With a mean-field microkinetic model on rev-vdW-DF2 (worse than guessing on published processes), we obtain for thermal ALD of MoSi2 on Si-terminated hexagonal MoSi2(10-11) from Mo((CH3)3CN)2(N(CH3)2)2, then SiH2I2 (doses: 10 Pa for 2 s then 100 Pa for 10 s, with 5 s purges) (remark: this model missed its lab check; growth from the precursor alone may be false; the model has no sink for the precursor's carbon, so any that stays limits growth; saturation is unsure, as dense layers rebuild the surface; no growth of MoSi2, with solid Si3N4 favoured; that may be false, as this functional puts deposition too far uphill) a net Mo GPC at 100 °C of 0.00 atoms/nm², a net Si GPC at 100 °C of 0.00 atoms/nm², a net Mo GPC at 300 °C of 0.00 atoms/nm², a net Si GPC at 300 °C of 0.00 atoms/nm², a net Mo GPC at 400 °C of 0.00 atoms/nm² and a net Si GPC at 400 °C of 0.00 atoms/nm².